Simulation summary

Task: estimate the r²SCAN result for a Si dangling bond (backed by three O) with added OH near the interface of SiO2 on the polar faces of 4H-SiC (4.6 Å into the amorphous SiO2 from interface 1, the Si face, (0001), of 4H-SiC against SiO2) (remark: one site in one model; shallow levels aren't counted; a lower structure may be missing).
Answer: stable charge across the gap of 4H-SiC 0.00 e